First-principles data

With HSE06, we obtain for PbSnS2 (010) [#12] (4.1 Å thick film) a calculated band gap of 2.2 eV. When bulk PbSnS2 (Pnma) is measured, the optical gap is 1.05 eV.
Calculations on the (100) surface of WPt4Cu3 [I4/mmm] (3.9 Å film) with PBEsol yield an E_surf of 2.2 J m⁻².
Calculations on Zr8In4Al3Ga [#139] with r2SCAN-L (remark: doubtful: it includes the strain energy of another functional's geometry) yield a formation energy referenced to the P4/mmm phases of Zr2InAl and Zr2InGa of 2.107 meV atom⁻¹.
With SevenNet-0 (machine-learned potential), we obtain for an Al(Ga) center in Sc5Ga2Te [#69] (substituted fraction x = 1/8) a substitutional energy of 0.5 eV.
Calculations on ZrGeO4 [#141] with r2SCAN yield a bulk elastic modulus of 212 GPa. As measured, ZrGeO4 (I41/a) has a bulk modulus of 238 GPa.
With r2SCAN+D3(BJ), we obtain for LaRuSbO6 (11-20) [#149] (10.5 Å thick film) a largest on-site spin moment of 1.149 μB.
Calculations on Ir4CoAl5 [#123] with PBEsol yield a single-crystal elastic constant C13 of 160.7 GPa, a single-crystal elastic constant C33 of 383.9 GPa, a single-crystal elastic constant C44 of 141.1 GPa, a largest on-site spin moment of 0.366 μB, a Poisson's ratio ν_H in the Hill approximation of 0.267 and a v_L (polycrystal) of 5.749 km/s.
With r2SCAN, we obtain for Ca4Au5In [#123] a unit-cell parameter a of 3.603 angstrom and a c of 17.57 angstrom.
Calculations on an In(Y) center in YF3 [#165] (substituted fraction x = 1/6) with ωB97X yield a calculated widest DOS gap near the Fermi level E_F of 12.62 eV and a calculated energy separation between the highest filled and lowest empty states of 12.62 eV.
With HSE06, we obtain for a Hf(Zr) center (6-fold site) in Zr3Ge2 [#127] (8.33% Hf doping) a density of states N(E) averaged over approximately E_F ± 0.4 eV of 0.588 states/eV per atom.
With SG4, we obtain for Pt2AuZn6 (010) [#12] (7.6 Å thick film) (remark: doubtful: it includes the strain energy of another functional's geometry) an E_surf of 1.5 J m⁻².
With LDA (VWN), we obtain for Ta6VC7 [#166] a density of states N(E) averaged over approximately E_F ± 0.4 eV of 0.361 states/eV per atom.
Calculations on Fe5Co3B4 [#8] with r2SCAN yield a unit-cell parameter a of 7.133 angstrom, a lattice constant b of 4.187 angstrom and a c of 7.172 angstrom.
Calculations on Ga5PAs3Sb (11-20) [#160] (4.0 Å thick film) with HISS yield an electron affinity (EA) of 3.5 eV.
With PBEsol, we obtain for Fe5CoPt4 [#47] a minimum optical phonon frequency ω_min at the Γ point (imaginary modes negative) of 37.88 cm⁻¹.
Calculations on B1 PuSb (001) (12.3 Å thick film) with HSEsol (remark: doubtful: it includes the strain energy of another functional's geometry) yield an E_surf of -0.2 J m⁻².
With PBEsol, we obtain for a neutral Ta(Pd) center (site 3 of 4) in MgTa2Pd9 [#123] (24-atom supercell, elemental reference states) a defect formation enthalpy ΔH_f of 1.2 eV.
With r2SCAN, we obtain for a Te(Sb) center in CsSnSb [#156] (substituted fraction x = 1/9) (remark: doubtful) a substitutional energy of 0.0 eV.
Calculations on Mg3PtAu2 [#123] with PET-MAD-S 1.6 (machine-learned potential) yield a minimum optical phonon frequency ω_min at the Γ point (imaginary modes negative) of 55.97 cm⁻¹.
With r2SCAN, we obtain for Hg5Se3Te2 [Cm] a unit-cell parameter a of 7.758 angstrom, a lattice constant b of 22.42 angstrom and a c of 10.97 angstrom.
Calculations on Ca3RuFe2O9 [#164] with PBEsol+U yield a density of states N(E) averaged over approximately E_F ± 0.4 eV of 0.342 states/eV per atom, a spin polarization near E_F of 49.43 % and a largest on-site spin moment of 3.929 μB.
Calculations on a neutral B(Mn) center in TaMnB4 [#191] (48 atoms/cell) with TM yield a density of states N(E) averaged over approximately E_F ± 0.4 eV of 0.296 states/eV per atom, a spin polarization near E_F of -8.11 % and a largest on-site spin moment of 2.479 μB.
With HSE12s, we obtain for the (100) surface of Ba8Ca [I4/mmm] (6.4 Å film) a calculated band gap of 0.0 eV.
With PET-OMat-S (machine-learned potential), we obtain for Cu3Ag4AuAl [Cm] a speed of sound (shear waves, polycrystal) of 1.590 km/s and a θ_D from elastic constants of 214.6 K.
Calculations on a thin film exposing the (100) face of BaCuSF (thickness of about 8 Å, with substitution of the outermost F by Br) with HLE17 yield an ionization energy of 6.2 eV.
Calculations on an In(Se) center (4-fold site) in Bi2Se3O10 [#15] (substituted fraction x = 1/6) with r2SCAN yield a mean dopant–neighbour distance over the 4 closest atoms of 2.154 angstrom and a ΔV/V (per-atom volumes) of 1.975 %.
Calculations on Ca4AsS2Cl [I4/mmm] with HSE06 yield a calculated widest DOS gap near the Fermi level E_F of 2.254 eV and a calculated energy separation between the highest filled and lowest empty states of 2.254 eV.
With SG4, we obtain for Rb3TcO4 [#121] a single-crystal elastic constant C44 of 9.96 GPa, a maximum zone-centre vibrational frequency of the computational cell of 784.0 cm⁻¹, a Poisson's ratio ν_H in the Hill approximation of 0.334, a v_L (polycrystal) of 3.111 km/s, a speed of sound (shear waves, polycrystal) of 1.553 km/s and a θ_D from elastic constants of 187.6 K.
With BEEF-vdW, we obtain for a neutral Va(Cr) center in CrPd2Au [#123] (32-atom supercell, elemental reference states) (remark: doubtful: it includes the strain energy of another functional's geometry) a defect formation enthalpy ΔH_f of 0.8 eV.
With r2SCAN, we obtain for a W(Ti) center in ZrTiGe [#139] (substituted fraction x = 1/10) a unit-cell parameter a of 3.812 angstrom, a c of 14.90 angstrom, a mean dopant–neighbour distance over the 8 closest atoms of 2.683 angstrom and a ΔV/V (per-atom volumes) of -0.265 %.
Calculations on HfNbCS (11-20) [#187] (8.3 Å thick film) with HISS yield a density of states N(E) averaged over approximately E_F ± 0.2 eV of 0.179 states/eV per atom.
Calculations on Hf2Ti2VSe10 [#12] with r2SCAN+D3(BJ) yield a volume of 23 A^3/atom.